Computed values

[DD-r2SCAN] zinc oxide, complex formed by indium replacing zinc and a vacancy on the zinc sublattice, lowest formation energy configuration for each q (remark: not checked against measurements): transition level above valence band (+1/0) = 0.95 eV, pressure coefficient of the transition level's height above the valence band (+1/0) = -24 meV/GPa, pressure coefficient of the transition level's depth below the conduction band (+1/0) = 40 meV/GPa
[hybrid DFT (HSE06)] HfO2 (space group P42/nmc), interstitial Co (remark: a lower state may be missing; less sure for a partly filled d or f shell; the host's gap may be too narrow; this method missed its lab check): transition level above valence band (-2/-3) = 5.71 eV, transition level below conduction band (-2/-3) = 0.62 eV